Relaxed structures from a DFT study of the reaction Ti-O + H2 → Ti-H + H-O of one molecule with one Ti-O bond in amorphous SrTiO3

They can include metastable forms, forms that only their symmetry keeps from distorting, and reference structures, such as a clean host or a free molecule. Many lattices were held, and may come from another functional. Learned potentials proposed many of the starting structures, and made any amorphous part.

A cell of the film with the gas or its products, at a minimum along the reaction's path (2 H, 63 O, 21 Sr and 21 Ti atoms), relaxed in r2SCAN+rVV10:
107
Lattice="11.5329 0.0916 -0.0986 0.0963 11.2279 0.1256 -0.1031 0.1355 11.4863" pbc="T T T"
Ti 9.351 8.483 0.144
O 10.242 3.465 0.261
Ti 3.602 8.917 0.32
Sr 5.551 0.11 0.378
Ti 4.279 3.286 0.398
Sr 7.638 3.369 0.354
O 7.92 9.8 0.351
O 5.473 4.674 0.813
O 3.764 7.032 0.799
O 9.771 6.833 0.945
O 0.192 11.114 1.008
O 8.498 1.109 1.097
Ti 10.245 5.041 1.263
O 1.6 9.127 1.514
O 4.32 1.921 1.593
O 1.088 2.592 1.682
O 4.153 9.89 1.772
Sr 1.538 6.721 1.908
Sr 2.326 0.446 1.972
O 6.197 7.126 2.043
Ti 8.374 10.73 1.991
O 9.724 9.294 2.063
O 3.164 4.496 2.162
O 8.807 4.661 2.223
Ti 4.853 5.977 2.191
Ti 0.117 9.584 2.538
O 11.536 4.884 2.614
Sr 10.384 1.883 2.652
O 6.722 10.918 2.8
Ti 1.853 3.705 3.061
Sr 8.406 7.084 3.114
O 5.671 4.841 3.619
O 0.281 8.121 3.598
O 3.989 6.775 3.721
Sr 5.148 9.118 3.717
O 0.507 10.925 3.691
O 9.114 11.272 3.676
Sr 4.941 2.595 3.805
O 7.373 2.182 3.914
O 2.486 2.347 4.109
Ti 7.341 0.512 4.363
O 1.613 4.944 4.512
O 10.477 3.269 4.62
Ti 11.192 4.856 4.645
O 7.542 9.024 4.743
O 9.855 6.084 4.867
Ti 5.291 6.004 5.011
O 5.521 0.59 5.143
Sr 8.138 4.145 5.204
O 7.051 6.485 5.183
Sr 10.042 9.559 5.205
Sr 1.886 7.372 5.422
O 3.199 9.46 5.44
Sr 1.823 0.266 5.499
H 9.178 0.884 5.97
O 8.338 0.396 6.085
O 4.96 7.612 6.055
Ti 7.071 8.143 6.252
Sr 2.409 3.832 6.536
O 4.925 4.988 6.468
O 11.384 7.916 6.533
O 11.506 5.054 6.553
O 11.369 10.954 6.729
Ti 10.342 6.478 6.837
H 7.254 2.596 6.899
Ti 5.167 0.838 6.979
Ti 4.225 9.3 6.954
O 6.059 9.69 6.962
O 8.718 8.108 7.066
O 4.323 2.373 7.269
O 8.617 5.339 7.331
O 1.336 1.792 7.351
O 2.651 6.035 7.448
O 9.909 2.079 7.581
O 3.795 11.042 7.598
Ti 11.404 1.029 7.803
Ti 4.382 6.464 7.776
Ti 8.191 1.321 8.124
O 6.507 7.163 8.208
O 3.76 8.208 8.293
O 6.333 0.777 8.385
Sr 6.016 3.708 8.629
Sr 10.611 9.127 8.558
Ti 8.19 6.528 8.721
O 10.302 6.591 8.701
O 8.994 11.039 8.946
Sr 10.011 4.08 9.003
Sr 2.739 1.445 9.342
Sr 6.902 9.692 9.263
O 4.511 5.623 9.359
O 8.16 2.447 9.546
O 0.458 11.104 9.549
Sr 2.119 6.346 9.885
O 0.292 2.552 9.984
O 7.725 5.29 9.964
O 8.402 7.984 10.096
O 1.897 8.608 10.639
Sr 9.927 1.002 10.726
O 5.186 2.543 10.679
O 4.981 9.263 10.826
O 2.588 3.569 10.912
Sr 5.935 6.895 10.92
O 10.712 9.319 10.959
Ti 1.019 10.19 11.162
O 2.685 11.04 11.258
Ti 0.749 3.499 11.449
O 0.486 5.305 11.495

A cell of the film after the reaction (2 H, 63 O, 21 Sr and 21 Ti atoms), relaxed in r2SCAN+rVV10:
107
Lattice="11.5329 0.0916 -0.0986 0.0963 11.2279 0.1256 -0.1031 0.1355 11.4863" pbc="T T T"
Ti 9.362 8.493 0.168
O 10.264 3.462 0.257
Ti 3.604 8.925 0.318
Sr 5.557 0.119 0.37
Ti 4.294 3.299 0.386
Sr 7.658 3.367 0.356
O 7.911 9.794 0.387
O 5.484 4.687 0.808
O 3.762 7.039 0.792
O 9.804 6.85 0.963
O 0.212 11.135 1.011
O 8.515 1.102 1.114
Ti 10.269 5.045 1.254
O 1.613 9.139 1.511
O 4.325 1.926 1.574
O 1.104 2.601 1.689
O 4.165 9.894 1.768
Sr 1.538 6.733 1.903
Sr 2.345 0.455 1.973
O 6.197 7.135 2.048
Ti 8.378 10.733 2.017
O 9.742 9.324 2.084
O 3.17 4.507 2.151
O 8.828 4.66 2.206
Ti 4.847 5.986 2.187
Ti 0.137 9.595 2.547
Sr 10.41 1.874 2.671
O 0.022 4.815 2.708
O 6.717 10.944 2.831
Ti 1.864 3.72 3.063
Sr 8.411 7.041 3.123
O 5.657 4.841 3.594
O 0.306 8.135 3.604
O 3.994 6.78 3.722
Sr 5.183 9.098 3.697
O 0.525 10.938 3.698
O 9.097 11.292 3.718
Sr 4.947 2.602 3.773
O 7.386 2.218 3.957
O 2.502 2.368 4.114
Ti 7.329 0.542 4.371
O 1.638 4.972 4.511
O 10.539 3.287 4.605
Ti 11.225 4.881 4.645
O 7.574 8.911 4.724
O 9.87 6.087 4.886
Ti 5.295 5.976 5.003
O 5.47 0.628 5.151
O 7.077 6.382 5.204
Sr 10.046 9.6 5.225
Sr 8.214 4.096 5.271
Sr 1.917 7.403 5.421
O 3.263 9.467 5.433
Sr 1.875 0.27 5.499
O 5.019 7.604 6.039
Ti 7.12 8.035 6.242
O 8.139 11.361 6.296
O 4.896 4.984 6.462
O 11.412 7.911 6.541
Sr 2.402 3.857 6.552
H 7.498 10.656 6.58
O -0.005 4.962 6.658
O 11.438 10.898 6.738
Ti 10.368 6.486 6.847
H 7.157 2.509 6.859
Ti 4.314 9.331 6.925
O 6.184 9.647 6.949
Ti 5.194 0.939 7.001
O 8.764 8.062 7.07
O 1.325 1.786 7.336
O 4.302 2.424 7.364
O 8.631 5.305 7.373
O 9.895 2.064 7.521
O 2.661 6.079 7.46
O 3.87 11.057 7.582
Ti 11.393 1.005 7.766
Ti 4.398 6.481 7.771
Ti 8.221 1.297 8.083
O 6.545 7.129 8.209
O 3.836 8.252 8.264
O 6.338 0.757 8.416
Sr 6.056 3.742 8.647
Sr 10.651 9.11 8.579
O 10.332 6.578 8.718
Ti 8.229 6.515 8.752
O 9.02 11.026 8.928
Sr 10.043 4.055 8.994
Sr 2.726 1.451 9.331
Sr 6.902 9.682 9.292
O 4.523 5.648 9.359
O 8.18 2.436 9.509
O 0.461 11.118 9.548
Sr 2.133 6.344 9.898
O 0.313 2.551 9.989
O 7.756 5.29 10.004
O 8.421 7.989 10.116
O 1.894 8.62 10.628
Sr 9.932 0.999 10.726
O 5.226 2.567 10.685
O 4.986 9.262 10.828
O 2.603 3.582 10.902
Sr 5.949 6.899 10.932
O 10.71 9.348 10.977
Ti 1.029 10.21 11.161
O 2.699 11.048 11.255
Ti 0.764 3.5 11.453
O 0.496 5.307 11.495

A cell of the film with the gas or its products, at a minimum along the reaction's path (2 H, 63 O, 21 Sr and 21 Ti atoms), relaxed in r2SCAN+rVV10:
107
Lattice="11.9933 0.1967 -0.0699 0.2008 11.3358 -0.0047 -0.0698 -0.004 11.3715" pbc="T T T"
O 2.789 3.765 -0.01
O 4.226 6.04 -0.022
O 8.303 6.105 0.011
O 12.015 1.882 0.075
O 6.105 4.025 0.186
O 10.332 8.806 0.466
Ti 9.241 10.2 0.483
Ti 6.332 9.905 0.886
O 1.104 10.514 0.859
O 5.978 8.2 1.182
Ti 11.94 0.768 1.428
O 8.379 3.376 1.383
O 6.325 1.542 1.61
O 10.471 11.376 1.594
O 3.258 1.039 1.819
Sr 3.216 9.864 1.834
O 8.044 10.227 1.84
O 2.171 7.524 1.899
Ti 6.405 3.503 2.024
O 0.642 5.19 2.052
Sr 10.719 3.968 2.153
Sr 8.204 7.254 2.21
Sr 2.247 3.276 2.395
Sr 4.654 6.706 2.463
O 4.667 3.222 2.59
Sr 11.738 9.167 2.581
O 5.486 10.669 2.623
Ti 4.807 1.189 2.671
O 0.139 1.782 2.976
O 6.664 5.211 2.961
Sr 8.394 1.008 3.055
Ti 1.57 6.326 3.129
O 9.36 5.502 3.504
O 9.747 8.392 3.588
O 2.988 5.343 3.658
O 1.294 10.652 3.705
O 6.978 2.891 3.813
O 4.203 8.72 3.822
Ti 8.082 4.413 4.166
O 9.45 2.923 4.296
O 7.007 8.205 4.296
O 0.699 7.339 4.357
Ti 5.77 9.574 4.35
Ti 0.875 0.926 4.501
O 4.723 1.224 4.647
O 2.207 2.172 4.609
O 7.522 10.748 4.55
Ti 8.807 9.376 4.755
Sr 4.92 4.215 4.899
O 11.57 4.357 5.31
O 10.27 10.466 5.258
Sr 10.658 6.718 5.37
Sr 2.329 8.995 5.399
Ti 10.55 3.008 5.712
O 11.71 1.562 5.837
O 7.655 4.931 5.845
Ti 3.437 1.427 5.919
O 5.377 9.818 6.083
O 2.064 0.14 6.195
O 4.494 6.139 6.328
O 9.043 8.508 6.354
Sr 6.665 0.652 6.501
O 3.473 3.247 6.649
Sr 6.739 7.229 6.552
O 12.002 8.952 7.091
Ti 10.425 9.954 7.058
Sr 1.237 4.149 7.173
O 9.624 3.423 7.301
O 6.367 3.113 7.39
O 4.395 1.131 7.471
O 2.632 8.034 7.548
O 8.963 11.261 7.511
O 11.655 6.256 7.599
Ti 0.904 0.489 7.778
Ti 7.96 4.165 7.804
Ti 3.83 6.597 7.899
Ti 4.683 3.024 8.091
O 11.448 11.407 8.101
Ti 0.892 7.273 8.172
H 7.853 8.585 8.278
O 7.954 5.821 8.41
O 0.917 2.131 8.497
O 5.137 7.701 8.515
H 7.137 8.761 8.463
Sr 4.418 10.089 8.494
O 2.165 5.845 8.63
O 9.8 9.214 8.836
O 6.702 11.109 8.816
O 4.587 4.806 8.887
O 2.046 10.939 9.029
Ti 8.4 10.53 9.077
Sr 10.434 2.227 9.454
O 8.049 3.316 9.552
Sr 10.01 6.898 9.708
O 4.473 2.435 9.807
O 0.404 7.564 9.881
Sr 11.95 10.042 10.059
O 9.018 0.24 10.426
Sr 6.245 6.979 10.429
Sr 6.538 1.509 10.577
Sr 2.385 1.383 10.673
Ti 4.325 4.328 10.752
O 7.645 9.526 10.834
O 10.208 4.356 10.919
Ti 8.448 4.324 11.154
Sr 1.673 6.02 11.243
O 4.965 10.582 11.222

A cell of the film after the reaction (2 H, 63 O, 21 Sr and 21 Ti atoms), relaxed in r2SCAN+rVV10:
107
Lattice="11.9933 0.1967 -0.0699 0.2008 11.3358 -0.0047 -0.0698 -0.004 11.3715" pbc="T T T"
O 2.846 3.805 -0.013
O 12.018 1.893 0.071
O 8.242 6.073 0.059
O 6.137 3.968 0.212
O 10.286 8.768 0.435
Ti 9.21 10.187 0.445
O 1.083 10.502 0.824
Ti 6.296 9.955 0.971
O 5.971 8.245 1.269
Ti 11.936 0.762 1.413
O 8.366 3.329 1.4
O 10.467 11.367 1.56
O 6.298 1.531 1.676
O 3.228 1.059 1.822
Sr 3.185 9.871 1.843
O 8.013 10.325 1.826
O 2.205 7.526 1.875
O 0.629 5.219 1.997
Ti 6.401 3.49 2.074
Sr 10.7 3.978 2.125
Sr 8.156 7.225 2.232
Sr 2.229 3.297 2.373
Sr 4.645 6.678 2.44
Sr 11.697 9.181 2.549
O 4.653 3.239 2.621
Ti 4.764 1.211 2.703
O 5.428 10.681 2.687
O 0.102 1.794 2.96
O 6.663 5.209 2.99
Sr 8.422 1.016 3.076
Ti 1.556 6.342 3.092
O 9.359 5.506 3.502
O 9.7 8.423 3.549
O 2.953 5.352 3.654
O 1.276 10.671 3.665
O 4.198 8.684 3.837
O 6.983 2.9 3.858
Ti 8.087 4.43 4.203
O 9.452 2.944 4.314
O 0.669 7.367 4.299
O 7.03 8.216 4.379
Ti 5.73 9.564 4.372
Ti 0.85 0.942 4.476
O 7.508 10.748 4.55
O 2.183 2.175 4.581
O 4.706 1.265 4.669
Ti 8.737 9.339 4.734
Sr 4.912 4.251 4.933
O 10.278 10.516 5.164
O 11.568 4.371 5.348
Sr 10.669 6.72 5.354
Sr 2.289 9.008 5.38
Ti 10.543 3.021 5.734
O 11.689 1.564 5.823
Ti 3.403 1.452 5.922
O 7.711 4.964 5.885
O 5.32 9.866 6.082
O 2.026 0.158 6.188
O 4.548 6.161 6.34
O 9.134 8.489 6.319
Sr 6.638 0.686 6.474
O 3.437 3.255 6.655
Sr 6.766 7.323 6.715
Ti 10.474 10.072 6.903
O 12 8.988 7.031
Sr 1.209 4.16 7.22
O 9.612 3.378 7.335
O 6.346 3.136 7.364
O 4.356 1.131 7.467
O 2.578 7.996 7.48
O 8.842 11.01 7.452
O 11.618 6.283 7.616
Ti 0.873 0.494 7.765
Ti 7.954 4.16 7.822
Ti 3.793 6.578 7.888
H 9.395 8.445 8.04
Ti 4.675 3.012 8.095
O 11.373 11.43 8.051
Ti 0.862 7.301 8.166
O 0.886 2.123 8.499
O 7.982 5.792 8.481
H 7.326 8.82 8.494
Sr 4.421 10.094 8.5
O 2.123 5.858 8.647
O 5.003 7.697 8.573
O 9.797 8.963 8.778
O 6.643 11.239 8.84
O 4.542 4.783 8.863
Ti 8.155 10.339 9.017
O 1.992 10.935 9.015
Sr 10.376 2.183 9.492
O 8.007 3.263 9.563
O 4.504 2.426 9.813
Sr 10.105 6.728 9.902
O 0.424 7.596 9.892
Sr 11.862 10.05 10.04
O 9.291 11.363 10.326
Sr 6.356 7.241 10.393
Sr 6.533 1.494 10.644
Sr 2.391 1.399 10.662
Ti 4.387 4.355 10.742
O 10.128 4.331 10.924
O 7.562 9.522 10.876
Ti 8.349 4.293 11.172
Sr 1.773 6.076 11.21
O 4.267 6.062 11.327
O 4.942 10.609 11.265

A cell of the film after the gas was taken out (63 O, 21 Sr and 21 Ti atoms), relaxed in r2SCAN+rVV10:
105
Lattice="11.9933 0.1967 -0.0699 0.2008 11.3358 -0.0047 -0.0698 -0.004 11.3715" pbc="T T T"
O 2.802 3.773 -0.003
O 8.302 6.093 0.018
O 12.007 1.882 0.072
O 6.105 4.023 0.189
O 10.344 8.811 0.459
Ti 9.244 10.197 0.49
Ti 6.339 9.911 0.892
O 1.101 10.513 0.859
O 5.97 8.209 1.187
Ti 11.938 0.77 1.425
O 8.379 3.37 1.386
O 6.323 1.542 1.606
O 10.471 11.375 1.603
O 3.257 1.041 1.819
Sr 3.217 9.866 1.828
O 8.045 10.226 1.848
O 2.166 7.523 1.896
Ti 6.408 3.502 2.027
O 0.643 5.187 2.053
Sr 10.715 3.969 2.151
Sr 8.2 7.244 2.211
Sr 2.251 3.277 2.404
Sr 4.65 6.696 2.448
O 4.671 3.223 2.601
Sr 11.745 9.169 2.582
O 5.483 10.671 2.624
Ti 4.806 1.192 2.671
O 0.143 1.779 2.976
O 6.667 5.215 2.959
Sr 8.396 1.02 3.051
Ti 1.568 6.326 3.13
O 9.362 5.506 3.51
O 9.749 8.392 3.579
O 2.988 5.348 3.664
O 1.302 10.648 3.715
O 6.981 2.899 3.818
O 4.206 8.71 3.806
Ti 8.081 4.425 4.175
O 9.449 2.929 4.3
O 7.017 8.21 4.307
Ti 5.764 9.569 4.341
O 0.701 7.34 4.361
Ti 0.874 0.923 4.507
O 7.516 10.756 4.542
O 4.723 1.217 4.647
O 2.205 2.168 4.616
Ti 8.79 9.377 4.729
Sr 4.937 4.243 4.913
O 11.571 4.361 5.309
O 10.262 10.473 5.251
Sr 10.657 6.728 5.377
Sr 2.351 8.99 5.397
Ti 10.55 3.014 5.715
O 11.707 1.562 5.84
Ti 3.444 1.425 5.92
O 7.653 4.956 5.85
O 5.358 9.815 6.068
O 2.069 0.138 6.205
O 4.515 6.172 6.336
O 9.016 8.541 6.344
Sr 6.671 0.638 6.504
O 3.481 3.25 6.644
Sr 6.779 7.312 6.631
Ti 10.4 9.964 7.034
O 11.965 8.934 7.096
Sr 1.24 4.142 7.172
O 9.62 3.435 7.301
O 6.369 3.113 7.376
O 4.407 1.133 7.472
O 8.995 11.307 7.531
O 11.657 6.244 7.597
O 2.633 8.045 7.559
Ti 0.908 0.479 7.787
Ti 7.954 4.172 7.803
Ti 3.842 6.609 7.904
Ti 4.689 3.03 8.085
O 11.459 11.38 8.108
Ti 0.888 7.267 8.169
O 7.949 5.825 8.426
O 0.914 2.125 8.499
O 5.161 7.712 8.517
Sr 4.415 10.074 8.485
O 2.17 5.846 8.62
O 9.694 9.162 8.805
O 6.706 10.993 8.77
O 4.595 4.81 8.879
O 2.048 10.937 9.043
Ti 8.422 10.516 9.075
Sr 10.42 2.211 9.444
O 8.029 3.303 9.546
Sr 10.001 6.876 9.701
O 4.474 2.439 9.802
O 0.394 7.553 9.877
Sr 11.945 10.028 10.065
O 9.029 0.229 10.437
Sr 6.263 7.011 10.432
Sr 6.511 1.462 10.562
Sr 2.381 1.395 10.671
Ti 4.335 4.336 10.746
O 7.649 9.517 10.839
O 10.194 4.341 10.908
Ti 8.434 4.311 11.151
Sr 1.675 6.018 11.24
O 4.992 10.614 11.219
O 4.164 6.047 11.333

A cell of the film with the gas or its products, at a minimum along the reaction's path (2 H, 63 O, 21 Sr and 21 Ti atoms), relaxed in r2SCAN+rVV10:
107
Lattice="11.5329 0.0916 -0.0986 0.0963 11.2279 0.1256 -0.1031 0.1355 11.4863" pbc="T T T"
Ti 9.332 8.436 0.114
O 7.993 9.858 0.236
O 10.224 3.428 0.296
Ti 3.602 8.91 0.315
Sr 5.537 0.084 0.438
Ti 4.242 3.226 0.415
Sr 7.59 3.347 0.538
O 5.436 4.632 0.754
O 3.764 7.005 0.752
O 9.768 6.784 0.921
O 0.091 11.081 1.016
O 8.482 1.124 1.093
Ti 10.227 5.007 1.269
O 1.556 9.135 1.553
O 4.327 1.914 1.664
O 1.074 2.558 1.672
Sr 1.488 6.718 1.788
O 4.127 9.846 1.798
O 6.24 7.046 1.937
Ti 8.396 10.708 1.939
Sr 2.301 0.42 2.004
O 9.68 9.222 2.035
O 3.131 4.501 2.122
Ti 4.859 5.968 2.13
O 8.808 4.651 2.279
Sr 10.411 1.83 2.643
Ti 0.069 9.541 2.578
O 0.024 4.794 2.678
O 6.759 10.794 2.724
Ti 1.835 3.696 3.028
Sr 8.42 7.127 3.104
O 5.655 4.81 3.577
O 0.24 8.049 3.567
O 9.12 11.242 3.635
O 4.035 6.799 3.683
O 0.501 10.873 3.734
Sr 5.113 9.187 3.8
O 7.29 2.139 3.895
Sr 4.884 2.564 3.979
O 2.424 2.324 4.088
Ti 7.343 0.455 4.335
O 1.615 4.92 4.503
O 10.5 3.273 4.585
Ti 11.2 4.857 4.62
O 9.856 6.085 4.826
O 7.509 9.041 4.784
Ti 5.283 5.987 4.95
O 5.453 0.343 4.959
Sr 8.135 4.141 5.082
O 7.035 6.491 5.142
Sr 9.989 9.703 5.304
Sr 1.847 7.33 5.378
Sr 1.863 0.25 5.533
O 3.134 9.388 5.555
O 8.114 0.372 6.06
O 4.941 7.569 6.084
Ti 7.044 8.117 6.26
O 4.896 4.926 6.39
Sr 2.423 3.777 6.479
O 11.486 5.071 6.54
O 11.355 7.947 6.479
Ti 5.235 0.614 6.831
O 4.425 2.21 6.805
Ti 10.308 6.515 6.769
O 11.459 10.926 6.791
H 7.453 2.746 6.888
O 6.002 9.659 7.008
O 8.692 8.113 7.072
Ti 4.168 9.195 7.053
O 8.639 5.348 7.258
O 1.4 1.776 7.411
O 2.637 5.975 7.41
O 9.97 2.059 7.589
Ti 8.281 1.18 7.696
Ti 4.383 6.345 7.731
O 3.833 10.971 7.668
Ti 11.46 1.007 7.851
O 6.394 0.866 8.242
O 6.5 7.088 8.19
O 3.762 8.072 8.387
Sr 5.897 3.461 8.506
Sr 10.655 9.102 8.549
O 10.292 6.605 8.65
Ti 8.186 6.457 8.68
Sr 10.243 4.127 8.811
O 9.009 11.033 8.832
O 4.513 5.454 9.285
Sr 6.94 9.733 9.282
Sr 2.77 1.345 9.406
O 8.147 2.54 9.547
H 8.058 3.527 9.576
O 0.454 11.067 9.592
O 7.752 5.139 9.882
Sr 2.159 6.333 9.859
O 0.266 2.489 9.978
O 8.334 7.902 10.107
Sr 9.835 1.02 10.659
O 5.069 2.421 10.657
O 1.867 8.568 10.693
Sr 5.898 6.828 10.818
O 4.981 9.275 10.828
O 2.555 3.491 10.924
O 10.711 9.228 10.935
Ti 0.962 10.157 11.217
O 2.649 10.996 11.304
Ti 0.716 3.453 11.436
O 0.466 5.258 11.407

A cell of the film after the reaction (2 H, 63 O, 21 Sr and 21 Ti atoms), relaxed in r2SCAN+rVV10:
107
Lattice="11.5329 0.0916 -0.0986 0.0963 11.2279 0.1256 -0.1031 0.1355 11.4863" pbc="T T T"
Ti 9.333 8.454 0.119
O 10.193 3.481 0.23
O 7.99 9.878 0.236
Ti 3.596 8.89 0.339
Sr 5.529 0.058 0.447
Ti 4.277 3.222 0.384
Sr 7.617 3.394 0.463
O 5.444 4.635 0.77
O 3.769 7.006 0.789
O 9.787 6.799 0.921
O 0.125 11.077 1.018
O 8.493 1.132 1.093
Ti 10.242 5.022 1.264
O 1.567 9.118 1.549
O 4.328 1.903 1.621
O 1.054 2.559 1.652
Sr 1.508 6.699 1.815
O 4.121 9.844 1.811
Ti 8.39 10.722 1.949
Sr 2.295 0.425 1.999
O 6.244 7.047 1.972
O 9.679 9.237 2.028
O 3.145 4.478 2.121
Ti 4.865 5.959 2.157
O 8.824 4.654 2.268
Sr 10.393 1.842 2.643
Ti 0.072 9.537 2.569
O 0.024 4.781 2.687
O 6.748 10.809 2.735
Ti 1.838 3.686 3.02
Sr 8.44 7.118 3.121
O 5.656 4.805 3.602
O 0.221 8.046 3.567
O 9.119 11.237 3.637
O 4.028 6.785 3.698
O 0.491 10.865 3.731
Sr 5.116 9.168 3.798
O 7.305 2.133 3.916
Sr 4.894 2.555 3.918
O 2.433 2.302 4.065
Ti 7.341 0.447 4.344
O 1.629 4.907 4.49
O 10.499 3.25 4.597
Ti 11.203 4.836 4.619
O 7.523 9.033 4.777
O 9.853 6.046 4.853
O 5.45 0.378 4.984
Ti 5.289 5.989 4.973
Sr 8.139 4.13 5.104
O 7.038 6.49 5.155
Sr 10 9.682 5.31
Sr 1.829 7.328 5.38
Sr 1.838 0.255 5.526
O 3.122 9.397 5.528
O 8.136 0.315 6.051
O 4.937 7.583 6.075
Ti 7.045 8.127 6.261
O 4.921 4.951 6.432
Sr 2.426 3.791 6.497
O 11.337 7.901 6.504
O -0.005 4.954 6.623
Ti 10.333 6.429 6.82
O 11.436 10.957 6.807
Ti 5.227 0.658 6.851
O 4.441 2.255 6.893
H 7.463 2.677 6.895
Ti 4.164 9.217 7.021
O 5.998 9.666 6.989
O 8.668 8.106 7.109
O 8.613 5.331 7.293
O 1.411 1.781 7.407
O 2.635 6.003 7.389
O 3.822 10.993 7.64
Ti 8.288 1.08 7.696
O 9.925 2.032 7.717
Ti 4.37 6.385 7.745
Ti -0.06 0.943 7.975
O 6.468 7.113 8.204
O 6.395 0.815 8.279
O 3.741 8.115 8.366
Sr 6.014 3.621 8.493
Sr 10.657 9.076 8.547
Ti 8.164 6.503 8.693
O 10.295 6.551 8.691
O 8.99 10.924 8.82
Sr 9.913 4.049 9.062
O 4.476 5.493 9.302
Sr 6.896 9.681 9.273
Sr 2.812 1.338 9.371
O 8.023 2.321 9.62
O 0.479 11.065 9.585
H 7.222 1.8 9.813
Sr 2.079 6.335 9.809
O 7.703 5.228 9.911
O 0.23 2.496 9.965
O 8.345 7.925 10.11
Sr 9.842 0.887 10.661
O 5.19 2.452 10.654
O 1.869 8.557 10.691
Sr 5.88 6.833 10.848
O 4.974 9.256 10.848
O 2.58 3.436 10.9
O 10.7 9.272 10.934
Ti 0.992 10.153 11.21
O 2.667 10.994 11.296
Ti 0.736 3.444 11.41
O 0.508 5.252 11.443

A cell of the film with the gas or its products, at a minimum along the reaction's path (2 H, 63 O, 21 Sr and 21 Ti atoms), relaxed in r2SCAN+rVV10:
107
Lattice="11.9933 0.1967 -0.0699 0.2008 11.3358 -0.0047 -0.0698 -0.004 11.3715" pbc="T T T"
O 11.998 2.001 0.044
O 8.215 6.064 0.01
O 4.986 10.624 -0.026
O 6.125 3.959 0.098
O 10.226 8.733 0.365
Ti 9.282 10.218 0.486
O 1.115 10.591 0.717
Ti 6.321 10.042 1.064
O 8.377 3.351 1.219
O 6.072 8.297 1.242
Ti 11.952 0.823 1.345
O 10.484 11.411 1.509
O 6.346 1.475 1.595
O 2.223 7.557 1.738
O 3.262 1.099 1.774
Sr 3.217 9.911 1.765
Sr 10.689 3.993 1.943
Ti 6.491 3.491 1.964
O 0.637 5.255 1.959
O 8.138 10.152 1.966
Sr 8.228 7.215 2.15
Sr 2.266 3.331 2.307
Sr 4.708 6.645 2.259
O 4.718 3.251 2.53
Sr 11.783 9.192 2.451
Ti 4.8 1.271 2.648
O 5.427 10.707 2.73
O 0.125 1.815 2.896
O 6.715 5.197 2.889
Ti 1.628 6.383 2.995
Sr 8.469 0.983 3.111
O 9.4 5.487 3.44
O 3.024 5.382 3.538
O 9.832 8.363 3.459
O 1.335 10.67 3.579
O 7.056 2.9 3.734
O 4.273 8.597 3.7
Ti 8.127 4.428 4.158
O 0.801 7.435 4.221
O 9.499 2.955 4.264
Ti 5.757 9.507 4.31
Ti 0.895 0.939 4.396
O 7.115 8.183 4.36
O 2.229 2.163 4.475
Ti 8.756 9.332 4.529
O 7.471 10.723 4.535
O 4.779 1.348 4.62
Sr 4.984 4.292 4.863
O 10.24 10.693 4.912
Sr 10.784 6.753 5.173
O 11.614 4.384 5.323
Sr 2.467 9.024 5.28
O 11.743 1.572 5.744
Ti 10.59 3.033 5.685
Ti 3.443 1.466 5.827
O 7.682 4.929 5.838
O 5.197 9.863 5.961
O 2.059 0.164 6.1
O 9.266 8.663 6.141
O 4.558 6.213 6.292
Sr 6.636 0.574 6.476
O 3.464 3.257 6.544
Ti 10.464 10.204 6.637
Sr 6.938 7.307 6.776
O 11.9 9.066 7.072
Sr 1.293 4.232 7.162
H 9.301 6.219 7.242
H 9.408 6.96 7.2
O 6.316 3.021 7.259
O 9.612 3.334 7.271
O 4.338 1.113 7.411
O 11.788 6.33 7.399
O 2.627 8.106 7.457
O 8.958 10.903 7.486
Ti 0.895 0.571 7.667
Ti 7.891 3.946 7.824
Ti 3.853 6.643 7.845
O 11.415 11.512 7.929
Ti 4.648 2.986 8.013
Ti 0.884 7.377 8.085
O 0.916 2.194 8.423
Sr 4.278 10.072 8.359
O 5.122 7.755 8.476
O 2.173 5.966 8.623
O 4.519 4.768 8.736
O 7.757 5.474 8.666
O 6.597 10.944 8.69
O 8.255 8.411 8.85
Ti 8.186 10.191 9.048
O 1.986 10.999 8.952
Sr 10.375 2.136 9.408
O 7.985 2.969 9.472
O 4.463 2.423 9.735
Sr 9.949 6.788 9.749
O 0.293 7.614 9.792
Sr 11.935 10.129 9.923
O 9.555 11.139 10.191
Sr 6.414 7.367 10.362
Sr 6.401 1.307 10.533
Sr 2.361 1.452 10.603
Ti 4.395 4.389 10.632
O 10.046 4.36 10.683
Ti 8.273 4.294 10.965
O 7.502 9.973 10.955
Sr 1.741 6.109 11.104
O 4.289 6.111 11.174
O 2.789 3.856 11.291
